Simulation summary

formula; space group; case; expt.; functional; remark; result
BiW₂Se₃SBr₂Cl; P1̄, No. 2; -; -; r2SCAN meta-GGA; -; "density 6.53 g/cm³; energy above competing phases 24 meV/atom; cohesive energy 4.04 eV/atom"
(022̄1)-oriented RhPd₃Bi₈ surface; R3̄, No. 148; -; -; r2SCAN+rVV10; -; work function 4.11 eV
CoNi₂; P6₃/mmc, No. 194; -; -; r2SCAN meta-GGA; -; magnetic moment 1.13 μB per atom
Y(BF₄)₃; Fm3̄c, No. 226; -; -; r2SCAN meta-GGA; -; formation energy -3.38 eV per atom
La₃MnW₅ReO₂₄; P1, No. 1; -; -; r2SCAN meta-GGA; -; calculated band gap 2.07 eV
VSbO₅; C2/c, No. 15; -; -; r2SCAN+rVV10; -; formation energy -2.01 eV per atom
Zr₃TiSb₅; P6₃/mcm, No. 193; -; -; r2SCAN meta-GGA; -; "density 7.58 g/cm³; energy above competing phases 187 meV/atom; cohesive energy 4.33 eV/atom; states at Fermi level 0.71 per eV per atom"
Cs₂Li₂SiO₄; P1̄, No. 2; -; -; r2SCAN meta-GGA; -; magnetic moment 0.00 μB per atom
NaLaMgTeO6; P21; -; -; DFT (PBEsol); -; formation energy -2.26 eV per atom
Sm(SeO₄)(OH); P1̄, No. 2; (001) facet; -; r2SCAN+rVV10; 4f levels left out; ionization energy 8.33 eV
(201̄)-oriented Ir₂Si surface; P2/m, No. 10; -; -; r2SCAN meta-GGA; -; work function 5.21 eV
CsRhO₂; P6₃/mmc, No. 194; -; -; r2SCAN meta-GGA; -; "shear modulus 70 GPa; Young's modulus 177 GPa"
HfSi; I4/mmm, No. 139; -; HfSi (Pnma): formation enthalpy = -34 kcal/mol (298 K, listed as formation energy); r2SCAN meta-GGA; -; formation energy -0.26 eV per atom
Hf₃Sn₂B₄; P6̄m2, No. 187; -; -; DFT (PBEsol); -; "shear modulus 116 GPa; Young's modulus 278 GPa"
Sc₂Ni₁₂Ge₇; P6̄, No. 174; -; -; r2SCAN meta-GGA; -; "density 7.93 g/cm³; energy above competing phases -8 meV/atom; cohesive energy 4.79 eV/atom; states at Fermi level 0.38 per eV per atom"
ordered In₀.₅Al₀.₅P; Pna2₁, No. 33; -; -; r2SCAN meta-GGA; -; formation energy -0.56 eV per atom
Ti5Ge4; Pnma; (031) surface; -; DFT (PBEsol); -; work function 4.20 eV
(010)-oriented La₂PbBi surface; Cmcm, No. 63; -; -; RPBE; -; adsorption energy of whole N2 in RPBE -0.51 eV
Mg₄(SO₄)₃(SeO₄); P4̄m2, No. 115; (112) facet; -; r2SCAN meta-GGA; -; surface energy 0.84 J/m²
(010)-oriented Zr₂Fe₂GeSi surface; Pmn2₁, No. 31; -; -; r2SCAN meta-GGA; -; surface energy 2.39 J/m²
CuZn₂Al; R3m, No. 160; NSP calculation; -; r2SCAN meta-GGA; -; "density 6.10 g/cm³; cohesive energy 2.64 eV/atom; states at Fermi level 0.27 per eV per atom"
Ba₄Al₆O₁₂(O₂); Cmc2₁, No. 36; -; -; r2SCAN meta-GGA; -; electronic permittivity by r2SCAN 2.69
(110)-oriented MoOsB₂ surface; Imm2, No. 44; -; -; DFT (PBEsol); -; work function 4.29 eV
Ba6Mg19In4; F-43m; -; -; r2SCAN meta-GGA; -; formation energy -0.19 eV per atom